Relaxed structures from a DFT study of these cases:
- the reaction Al* + F* + NH3(g) → Al(NH2)* + HF(g) at a top Al atom (originally bonded to 6 F) on α-AlF3(01-12) at its sixfold site
- the reaction Al(NH2)* + 2 F* → Al vacancy + AlF2(NH2)(g) at a top Al atom (originally bonded to 6 F) on α-AlF3(01-12) at its sixfold site
- the reaction Al* + 3 F* → Al vacancy + AlF3(g) at a top Al atom (originally bonded to 6 F) on α-AlF3(01-12) at its sixfold site
- the reaction Al* + 3 F* + NH3(g) → Al vacancy + AlF2(NH2)(g) + HF(g) at a top Al atom (originally bonded to 6 F) on α-AlF3(01-12) at its sixfold site
- the vacancy left by removing a top Al atom (originally bonded to 6 F) and 3 F on α-AlF3(01-12) at its sixfold site
- the etch reaction AlF3(s) + NH3(g) → AlF2(NH2)(g) + HF(g) of bulk AlF3 (R-3c)
- a top Al atom (originally bonded to 6 F) carrying 1 NH2 (the surface has 1 F fewer) on α-AlF3(01-12) at its sixfold site

They can include metastable forms and reference structures, such as a clean host or a free molecule. Learned potentials proposed many of the starting structures, and made any amorphous part.

A slab (Al48F143H2N), relaxed in r2SCAN+rVV10 with the first 56 atoms held:
194
Lattice="13.872 0 0 0.5614 13.8607 0 0 0 30" pbc="T T F"
F 6.68 0.451 6
F 13.616 0.451 6.001
F 3.353 3.916 6
F 10.285 3.914 6.001
F 6.958 7.379 6.001
F 13.898 7.383 6
F 3.633 10.847 6
F 10.57 10.849 6
F 1.965 0.369 7.363
F 8.901 0.369 7.363
F 3.991 1.794 7.396
F 10.927 1.794 7.397
F 5.574 3.834 7.363
F 12.509 3.834 7.362
F 0.663 5.26 7.395
F 7.6 5.259 7.396
F 2.246 7.3 7.363
F 9.181 7.299 7.362
F 4.272 8.725 7.396
F 11.207 8.725 7.395
F 5.854 10.765 7.363
F 12.791 10.765 7.363
F 0.944 12.19 7.396
F 7.88 12.19 7.396
Al 0.153 0.141 7.579
Al 7.089 0.141 7.579
Al 3.762 3.606 7.579
Al 10.697 3.606 7.58
Al 0.434 7.072 7.579
Al 7.37 7.071 7.579
Al 4.042 10.536 7.579
Al 10.978 10.537 7.579
Al 3.605 0.18 7.966
Al 10.541 0.18 7.967
Al 0.277 3.646 7.966
Al 7.214 3.645 7.967
Al 3.886 7.111 7.966
Al 10.822 7.111 7.965
Al 0.559 10.576 7.966
Al 7.494 10.576 7.966
F 6.93 1.913 8.076
F 13.866 1.913 8.076
F 2.002 3.298 8.083
F 8.938 3.297 8.086
F 3.603 5.378 8.076
F 10.539 5.378 8.075
F 5.611 6.763 8.085
F 12.546 6.763 8.082
F 7.211 8.843 8.075
F 14.147 8.843 8.077
F 2.283 10.227 8.084
F 9.219 10.228 8.083
F 3.883 12.308 8.076
F 10.819 12.308 8.077
F 5.891 13.693 8.084
F 12.827 13.693 8.084
F 4.136 3.345 9.427
F 11.077 3.343 9.424
F 0.811 6.805 9.425
F 7.748 6.805 9.42
F 4.418 10.274 9.428
F 11.369 10.25 9.409
F 1.099 13.738 9.432
F 7.998 13.757 9.444
F 3.302 0.597 9.624
F 10.243 0.621 9.602
F 6.902 4.057 9.619
F 13.835 4.066 9.617
F 3.57 7.535 9.617
F 10.508 7.52 9.618
F 7.174 10.995 9.61
F 14.126 10.998 9.62
F 9.356 10.98 10.85
F 11.526 12.396 10.843
F 5.453 0.605 10.922
F 12.408 0.597 10.864
F 0.669 2.015 10.903
F 7.608 2.015 10.939
F 2.123 4.067 10.876
F 9.067 4.06 10.884
F 4.269 5.487 10.894
F 11.2 5.466 10.913
F 5.733 7.538 10.875
F 12.67 7.515 10.881
F 0.95 8.946 10.888
F 7.889 8.943 10.863
F 2.415 10.995 10.896
F 4.562 12.416 10.903
Al 3.875 3.745 11.145
Al 10.811 3.723 11.144
Al 0.552 7.207 11.14
Al 7.484 7.213 11.135
Al 4.171 10.677 11.147
Al 11.106 10.664 11.113
Al 0.278 0.275 11.157
Al 7.207 0.271 11.206
Al 10.687 0.262 11.317
Al 7.64 10.672 11.336
Al 3.747 0.287 11.376
Al 0.413 3.745 11.352
Al 7.346 3.748 11.356
Al 4.023 7.217 11.354
Al 10.954 7.2 11.352
Al 0.702 10.676 11.36
F 9.508 13.74 11.524
F 10.447 2.022 11.6
F 3.483 2.051 11.621
F 5.589 3.434 11.619
F 12.533 3.42 11.614
F 7.092 5.522 11.597
F 14.039 5.509 11.619
F 2.268 6.891 11.618
F 9.2 6.89 11.617
F 3.771 8.979 11.622
F 10.717 8.966 11.607
F 5.885 10.336 11.612
F 12.82 10.342 11.612
F 7.374 12.413 11.609
F 14.32 12.437 11.626
F 2.552 13.82 11.629
F 10.799 11.141 12.84
F 6.906 0.669 12.933
F 13.836 0.735 12.913
F 10.496 4.124 12.91
F 3.54 4.212 12.882
F 7.175 7.699 12.873
F 14.109 7.679 12.877
F 3.874 11.15 12.887
F 11.168 -0.001 13.023
F 8.058 10.378 13.046
F 4.099 0.029 13.114
F 0.796 3.474 13.077
F 7.744 3.559 13.07
F 11.338 6.902 13.07
F 4.421 6.954 13.077
F 1.082 10.409 13.087
F 9.134 0.945 13.75
F 11.496 9.045 14.317
F 8.319 12.539 14.292
F 4.24 2.163 14.448
F 5.688 4.146 14.381
F 12.621 4.053 14.379
F 0.915 5.609 14.405
F 7.841 5.667 14.426
F 2.399 7.56 14.396
F 9.334 7.579 14.422
F 4.548 9.099 14.43
F 6.052 11.046 14.398
Al 3.953 3.895 14.531
Al 0.658 7.348 14.52
Al 7.582 7.405 14.527
Al 4.301 10.838 14.531
Al 11.214 10.771 14.471
F 12.943 10.98 14.469
F 1.085 12.545 14.456
Al 0.297 0.419 14.587
Al 7.566 0.451 14.639
F 2.073 0.57 14.595
Al 10.883 3.906 14.575
Al 10.553 0.391 14.751
F 11.093 2.153 14.822
Al 0.524 3.867 14.903
Al 7.436 3.924 14.892
Al 4.157 7.345 14.915
Al 11.103 7.343 14.896
Al 0.846 10.785 14.942
Al 7.826 10.858 14.857
Al 3.988 0.397 14.961
F 11.076 12.446 15.023
F 5.815 0.111 15.101
F 7.206 2.154 15.056
F 2.322 3.581 15.12
F 3.841 5.544 15.141
F 12.902 7.035 15.094
F 5.957 7.081 15.117
F 7.485 9.048 15.139
F 2.652 10.546 15.093
F 9.618 10.453 15.091
F 12.463 0.177 15.17
F 0.202 2.078 15.153
F 9.246 3.666 15.151
F 10.816 5.552 15.167
F 0.56 8.983 15.152
F 4.221 12.459 15.181
N 9.042 0.393 16.049
F 7.596 11.339 16.437
F 0.176 4.305 16.471
F 7.126 4.319 16.484
F 3.837 7.766 16.492
F 10.834 7.82 16.467
F 0.562 11.176 16.535
F 3.739 0.813 16.551
H 8.95 1.219 16.636
H 9.571 13.468 16.693

A slab (Al48F143H2N), relaxed in r2SCAN+rVV10 with the first 56 atoms held:
194
Lattice="13.872 0 0 0.5614 13.8607 0 0 0 30" pbc="T T F"
F 6.68 0.451 6
F 13.616 0.451 6.001
F 3.353 3.916 6
F 10.285 3.914 6.001
F 6.958 7.379 6.001
F 13.898 7.383 6
F 3.633 10.847 6
F 10.57 10.849 6
F 1.965 0.369 7.363
F 8.901 0.369 7.363
F 3.991 1.794 7.396
F 10.927 1.794 7.397
F 5.574 3.834 7.363
F 12.509 3.834 7.362
F 0.663 5.26 7.395
F 7.6 5.259 7.396
F 2.246 7.3 7.363
F 9.181 7.299 7.362
F 4.272 8.725 7.396
F 11.207 8.725 7.395
F 5.854 10.765 7.363
F 12.791 10.765 7.363
F 0.944 12.19 7.396
F 7.88 12.19 7.396
Al 0.153 0.141 7.579
Al 7.089 0.141 7.579
Al 3.762 3.606 7.579
Al 10.697 3.606 7.58
Al 0.434 7.072 7.579
Al 7.37 7.071 7.579
Al 4.042 10.536 7.579
Al 10.978 10.537 7.579
Al 3.605 0.18 7.966
Al 10.541 0.18 7.967
Al 0.277 3.646 7.966
Al 7.214 3.645 7.967
Al 3.886 7.111 7.966
Al 10.822 7.111 7.965
Al 0.559 10.576 7.966
Al 7.494 10.576 7.966
F 6.93 1.913 8.076
F 13.866 1.913 8.076
F 2.002 3.298 8.083
F 8.938 3.297 8.086
F 3.603 5.378 8.076
F 10.539 5.378 8.075
F 5.611 6.763 8.085
F 12.546 6.763 8.082
F 7.211 8.843 8.075
F 14.147 8.843 8.077
F 2.283 10.227 8.084
F 9.219 10.228 8.083
F 3.883 12.308 8.076
F 10.819 12.308 8.077
F 5.891 13.693 8.084
F 12.827 13.693 8.084
F 4.138 3.345 9.427
F 11.076 3.339 9.425
F 0.811 6.804 9.422
F 7.747 6.804 9.421
F 4.417 10.276 9.429
F 11.369 10.25 9.405
F 1.099 13.743 9.437
F 8.001 13.752 9.439
F 3.305 0.593 9.626
F 10.253 0.618 9.607
F 6.905 4.055 9.62
F 13.834 4.068 9.615
F 3.571 7.534 9.617
F 10.507 7.52 9.616
F 7.17 10.995 9.61
F 14.118 11.004 9.614
F 9.35 10.979 10.835
F 5.455 0.601 10.927
F 12.411 0.602 10.868
F 0.672 2.02 10.91
F 7.61 2.01 10.929
F 2.128 4.073 10.87
F 9.067 4.052 10.886
F 4.271 5.488 10.898
F 11.201 5.466 10.902
F 5.733 7.534 10.876
F 12.668 7.519 10.881
F 0.946 8.948 10.869
F 7.886 8.943 10.872
F 2.411 10.996 10.888
F 4.56 12.416 10.909
F 11.527 12.395 10.852
Al 3.877 3.745 11.145
Al 10.814 3.722 11.144
Al 0.551 7.212 11.137
Al 7.484 7.208 11.136
Al 4.167 10.678 11.148
Al 11.099 10.662 11.108
Al 0.278 0.279 11.169
Al 7.213 0.269 11.192
Al 10.698 0.261 11.332
Al 0.416 3.752 11.347
Al 0.695 10.677 11.344
Al 7.637 10.673 11.338
Al 3.747 0.285 11.382
Al 7.349 3.742 11.361
Al 4.022 7.218 11.355
Al 10.954 7.197 11.351
F 9.514 13.742 11.523
F 10.45 2.021 11.617
F 3.485 2.05 11.622
F 5.591 3.429 11.617
F 12.535 3.423 11.614
F 7.096 5.514 11.603
F 14.035 5.517 11.612
F 2.267 6.895 11.618
F 9.2 6.886 11.616
F 3.77 8.981 11.62
F 10.712 8.963 11.601
F 5.882 10.34 11.613
F 12.813 10.341 11.605
F 7.379 12.419 11.612
F 14.318 12.435 11.619
F 2.552 13.821 11.636
F 10.767 11.13 12.828
F 6.913 0.678 12.926
F 13.835 0.74 12.924
F 10.491 4.149 12.899
F 3.555 4.208 12.884
F 7.175 7.692 12.871
F 14.113 7.694 12.875
F 3.858 11.145 12.889
F 11.773 13.853 13.04
F 4.093 0.023 13.123
F 0.819 3.511 13.063
F 7.736 3.518 13.079
F 11.336 6.899 13.07
F 4.416 6.966 13.08
F 1.077 10.374 13.064
F 8.06 10.409 13.052
F 9.145 0.848 13.771
F 12.628 4.082 14.347
F 11.479 9.039 14.301
F 1.087 12.529 14.324
F 4.209 2.149 14.449
F 5.698 4.082 14.415
F 0.925 5.637 14.409
F 7.826 5.645 14.395
F 2.398 7.586 14.409
F 9.328 7.555 14.439
F 6.043 11.05 14.357
F 12.909 10.988 14.419
F 8.32 12.556 14.401
Al 3.956 3.887 14.536
Al 0.659 7.375 14.521
Al 7.576 7.381 14.523
F 4.54 9.104 14.459
Al 4.295 10.841 14.533
Al 11.171 10.756 14.459
Al 0.293 0.412 14.61
F 2.072 0.54 14.649
Al 7.57 0.457 14.602
Al 10.893 3.919 14.559
Al 10.615 0.365 14.788
F 11.097 2.165 14.754
Al 0.528 3.897 14.884
Al 7.46 3.906 14.914
Al 4.157 7.344 14.924
Al 11.103 7.342 14.9
Al 0.831 10.807 14.88
Al 7.798 10.835 14.881
Al 3.984 0.392 14.977
F 11.008 12.413 15.008
F 5.829 0.137 15.094
F 0.228 2.123 15.088
F 7.295 2.116 15.125
F 2.325 3.607 15.129
F 9.262 3.687 15.142
F 3.856 5.543 15.127
F 5.953 7.063 15.117
F 12.907 7.056 15.094
F 7.461 9.025 15.114
F 9.583 10.419 15.096
F 2.633 10.569 15.094
F 10.833 5.557 15.178
F 0.551 9.016 15.158
F 4.238 12.454 15.201
N 12.474 0.144 15.573
F 9.209 0.431 15.952
H 13.092 13.089 16.024
H 12.517 0.803 16.352
F 0.481 11.304 16.445
F 7.142 4.348 16.488
F 14.022 4.31 16.455
F 3.837 7.744 16.506
F 10.85 7.842 16.467
F 7.488 11.251 16.458
F 3.768 0.803 16.571

A slab (Al48F143H2N), relaxed in r2SCAN+rVV10 with the first 56 atoms held:
194
Lattice="13.872 0 0 0.5614 13.8607 0 0 0 30" pbc="T T F"
F 6.68 0.451 6
F 13.616 0.451 6.001
F 3.353 3.916 6
F 10.285 3.914 6.001
F 6.958 7.379 6.001
F 13.898 7.383 6
F 3.633 10.847 6
F 10.57 10.849 6
F 1.965 0.369 7.363
F 8.901 0.369 7.363
F 3.991 1.794 7.396
F 10.927 1.794 7.397
F 5.574 3.834 7.363
F 12.509 3.834 7.362
F 0.663 5.26 7.395
F 7.6 5.259 7.396
F 2.246 7.3 7.363
F 9.181 7.299 7.362
F 4.272 8.725 7.396
F 11.207 8.725 7.395
F 5.854 10.765 7.363
F 12.791 10.765 7.363
F 0.944 12.19 7.396
F 7.88 12.19 7.396
Al 0.153 0.141 7.579
Al 7.089 0.141 7.579
Al 3.762 3.606 7.579
Al 10.697 3.606 7.58
Al 0.434 7.072 7.579
Al 7.37 7.071 7.579
Al 4.042 10.536 7.579
Al 10.978 10.537 7.579
Al 3.605 0.18 7.966
Al 10.541 0.18 7.967
Al 0.277 3.646 7.966
Al 7.214 3.645 7.967
Al 3.886 7.111 7.966
Al 10.822 7.111 7.965
Al 0.559 10.576 7.966
Al 7.494 10.576 7.966
F 6.93 1.913 8.076
F 13.866 1.913 8.076
F 2.002 3.298 8.083
F 8.938 3.297 8.086
F 3.603 5.378 8.076
F 10.539 5.378 8.075
F 5.611 6.763 8.085
F 12.546 6.763 8.082
F 7.211 8.843 8.075
F 14.147 8.843 8.077
F 2.283 10.227 8.084
F 9.219 10.228 8.083
F 3.883 12.308 8.076
F 10.819 12.308 8.077
F 5.891 13.693 8.084
F 12.827 13.693 8.084
F 4.137 3.339 9.423
F 11.074 3.339 9.425
F 0.81 6.799 9.422
F 7.748 6.805 9.421
F 4.427 10.27 9.421
F 11.358 10.275 9.429
F 1.079 13.731 9.427
F 8.016 13.743 9.424
F 3.313 0.603 9.619
F 10.267 0.585 9.631
F 6.891 4.075 9.609
F 13.829 4.07 9.612
F 3.572 7.534 9.615
F 10.513 7.527 9.619
F 7.185 11.002 9.611
F 14.123 11 9.616
F 5.47 0.615 10.921
F 0.662 2.009 10.858
F 7.603 2.022 10.885
F 2.121 4.055 10.868
F 9.064 4.07 10.863
F 4.271 5.481 10.88
F 11.206 5.472 10.905
F 5.735 7.535 10.88
F 12.672 7.517 10.881
F 0.954 8.935 10.871
F 7.888 8.945 10.857
F 2.423 10.993 10.863
F 9.357 10.992 10.89
F 4.575 12.413 10.887
F 11.515 12.407 10.93
F 12.387 0.58 10.972
Al 0.283 0.268 11.144
Al 3.874 3.742 11.139
Al 10.809 3.731 11.143
Al 0.553 7.198 11.14
Al 7.488 7.215 11.137
Al 4.17 10.672 11.138
Al 7.215 0.275 11.152
Al 11.11 10.668 11.151
Al 0.409 3.734 11.345
Al 7.346 3.756 11.334
Al 0.713 10.664 11.346
Al 7.636 10.673 11.337
Al 3.756 0.28 11.361
Al 10.667 0.268 11.409
Al 4.023 7.21 11.352
Al 10.959 7.204 11.359
F 3.49 2.043 11.618
F 10.413 2.037 11.621
F 5.592 3.427 11.608
F 12.527 3.409 11.606
F 7.093 5.521 11.6
F 14.038 5.498 11.614
F 2.27 6.881 11.612
F 9.204 6.891 11.616
F 3.773 8.973 11.615
F 10.719 8.969 11.623
F 5.883 10.342 11.605
F 12.832 10.334 11.607
F 7.37 12.432 11.6
F 14.339 12.426 11.626
F 2.568 13.804 11.6
F 9.482 13.783 11.571
F 7.029 0.736 12.908
F 0.037 0.755 12.867
F 3.538 4.207 12.87
F 10.5 4.162 12.893
F 7.186 7.687 12.879
F 14.112 7.662 12.876
F 3.866 11.142 12.875
F 10.817 11.126 12.893
F 7.762 3.538 13.04
F 8.017 10.341 13.042
F 1.148 10.371 13.049
F 4.156 0.023 13.083
F 0.791 3.451 13.064
F 4.415 6.925 13.07
F 11.346 6.929 13.081
F 10.847 0.033 13.185
F 8.143 12.51 14.197
F 5.694 4.188 14.315
F 13.001 10.986 14.312
F 2.158 0.651 14.42
F 4.288 2.165 14.449
F 12.631 4.021 14.414
F 0.908 5.582 14.396
F 7.865 5.644 14.44
F 2.393 7.531 14.408
F 9.34 7.577 14.423
F 4.542 9.069 14.375
F 6.016 11.011 14.448
F 1.31 12.514 14.385
Al 0.426 0.388 14.508
Al 3.968 3.898 14.518
Al 0.65 7.323 14.523
Al 7.593 7.384 14.534
F 11.519 9.044 14.454
Al 4.271 10.807 14.524
Al 11.263 10.776 14.528
Al 7.308 0.384 14.6
F 11.093 2.102 14.571
Al 10.884 3.849 14.551
Al 7.81 10.824 14.85
F 12.664 0.001 14.936
Al 3.901 0.401 14.93
Al 0.535 3.83 14.907
Al 7.425 3.899 14.859
Al 4.158 7.333 14.907
Al 11.099 7.303 14.928
Al 0.865 10.775 14.88
F 7.065 2.131 14.959
F 9.604 10.492 15.041
F 5.681 0.052 15.13
F 0.253 2.023 15.138
F 2.341 3.555 15.088
F 9.231 3.574 15.113
F 10.79 5.502 15.135
F 12.899 7.001 15.112
F 5.964 7.059 15.104
F 0.544 8.973 15.121
F 2.655 10.463 15.114
F 4.14 12.454 15.128
Al 10.879 0.337 15.15
F 3.845 5.534 15.153
F 7.488 9.028 15.159
F 11.23 12.348 15.286
N 8.929 0.439 15.525
H 8.927 1.247 16.147
H 9.466 13.512 16.179
F 0.514 11.215 16.444
F 7.622 11.384 16.411
F 3.609 0.811 16.514
F 7.095 4.238 16.456
F 0.236 4.267 16.48
F 10.791 7.701 16.511
F 3.862 7.788 16.478
F 11.17 0.732 16.756
